First-principles data

## Na₃Sr₃Sb₂Bi, (101̄0)-cut slab, film thickness ~14 Å, plane indexed on the ordered lattice, Ba replacing the outermost Sr atoms
vdW-DF3-opt1 results
E_vac − E_CBM: 2.3 eV

## (112̄0)-oriented rhombohedral ordered In₀.₂₅Al₀.₇₅P₀.₂₅As₀.₇₅ surface [R3m, no. 160], 4.1 Å thick layer
LDA results
E_vac − E_CBM: 3.8 eV

## (100)-oriented orthorhombic K₃F₂Br surface [Immm, no. 71], 8.5 Å thick layer
GGA-PBEsol results
E_vac − E_CBM: 1.3 eV

## (010)-oriented monoclinic ordered Cd₀.₂₅Zn₀.₇₅S₀.₅Se₀.₅ surface [Cm, no. 8], 5.9 Å thick layer
r2SCAN+D4 results
E_vac − E_CBM: 3.6 eV

## (010)-oriented orthorhombic Y₃Sc₂InN₆ surface [Cmmm, no. 65], 7.1 Å thick layer
GAM results
E_vac − E_CBM: 2.2 eV

## (100)-oriented orthorhombic Cs₂Te₃ surface [Immm, no. 71], 8.8 Å thick layer
GGA-PBEsol results
E_vac − E_CBM: 2.9 eV

## trigonal RhPCl₂ [P3m1, no. 156], freestanding sheet, 1-layer slab
HSE06+D3 results
remark: doubtful
E_vac − E_CBM: 4.6 eV

## (112̄0)-oriented hexagonal LaScO₃ surface [P6̄m2, no. 187], 14.8 Å thick layer
r²SCAN results
E_vac − E_CBM: 3.9 eV

## ZrRhAs [F-43m], (110) surface, 10.7 Å film
r2SCAN+rVV10 results
E_vac − E_CBM: 3.8 eV

## (100)-oriented tetragonal FrNa₂SbS₄ surface [I4̄2m, no. 121], 3.7 Å thick layer
HSE results
E_vac − E_CBM: 3.1 eV

## CaZnO2 [P3121], (10-10) surface, 6.3 Å film
r2SCAN+D3(BJ) results
E_vac − E_CBM: 2.1 eV

## (010)-oriented monoclinic KGeF₂Cl surface [P2₁/m, no. 11], 5.9 Å thick layer
GGA-PBEsol results
E_vac − E_CBM: 2.3 eV

## (101̄1)-oriented trigonal Na₂ThAs₂ surface [P3̄m1, no. 164], 17.2 Å thick layer
HISS results
E_vac − E_CBM: 4.1 eV

## ZrS₂I₂, freestanding sheet
r2SCAN+D3(BJ) results
E_vac − E_CBM: 4.6 eV

## monoclinic ordered Hf₀.₅Zr₀.₅S₁.₂₅Te₀.₇₅ [Pm, no. 6], freestanding sheet, 1-layer slab
SCAN+rVV10 results
E_vac − E_CBM: 5.2 eV

## (112̄0)-oriented hexagonal SrHOCl surface [P6₃mc, no. 186], 8.2 Å thick layer
r2SCAN+D4 results
E_vac − E_CBM: 1.3 eV

## SrCaMgP₂, (110)-cut slab, ~8 Å thick, indexed on the ordered crystal's axes
LDA results
E_vac − E_CBM: 2.4 eV

## (112̄0)-oriented trigonal YGaN₂ surface [P3m1, no. 156], 5.3 Å thick layer
rVV10 results
E_vac − E_CBM: 3.0 eV

## Cd2ZnSe3, (110) film, about 8 Å thick ({21-30} on the underlying hexagonal axes), with Te for the outermost Se
HSE results
E_vac − E_CBM: 3.6 eV

## (110)-oriented orthorhombic ordered Cd₀.₅Zn₀.₅S surface [Pmc2₁, no. 26], 10.2 Å thick layer
HSE results
E_vac − E_CBM: 3.8 eV

## trigonal La₂GeI₂ [P3̄m1, no. 164], freestanding sheet, 1-layer slab
rVV10 results
E_vac − E_CBM: 4.6 eV

## monoclinic HfO2 [P21/c], (110) surface, 3.6 Å film
r2SCAN+D3(BJ) results
E_vac − E_CBM: 2.2 eV
experiment: HfO2 (phase not stated): electron affinity = 2.5 eV

## K4InBr5 [I4/m], (001) surface, 13.1 Å film
HISS results
E_vac − E_CBM: 1.2 eV

## (010)-oriented monoclinic RbGaP surface [C2/m, no. 12], 7.9 Å thick layer
rMS-RPBEl results
E_vac − E_CBM: 1.3 eV

## (010)-oriented monoclinic ordered Mg₀.₅Cd₀.₂₅Zn₀.₂₅S surface [Cm, no. 8], 8.0 Å thick layer
LDA results
E_vac − E_CBM: 4.0 eV

## (112̄0)-oriented trigonal RbMgSbBr₆ surface [P312, no. 149], 10.6 Å thick layer
PBEsol+D3 results
E_vac − E_CBM: 3.8 eV

## (010)-oriented monoclinic Ag₂CdSiS₃Se surface [Cm, no. 8], 3.9 Å thick layer
HISS+SOC results
E_vac − E_CBM: 3.1 eV

## (110)-oriented triclinic BaSr₂CrF₈ surface [P1̄, no. 2], 3.5 Å thick layer
r2SCAN+rVV10 results
E_vac − E_CBM: 2.1 eV

## In2S2Se [C2/c], (001) surface, 11.9 Å film
r²SCAN results
E_vac − E_CBM: 5.2 eV

## (100)-oriented monoclinic CuSn₂GaO₄ surface [C2/m, no. 12], 16.9 Å thick layer
HSE results
E_vac − E_CBM: 3.0 eV

## LaPtSbO6 [P312], (11-20) surface, 10.5 Å film
r2SCAN+rVV10 results
E_vac − E_CBM: 5.0 eV

## (112̄0)-oriented rhombohedral Hf₂CSe surface [R3m, no. 160], 5.1 Å thick layer
GGA-PBEsol results
E_vac − E_CBM: 3.5 eV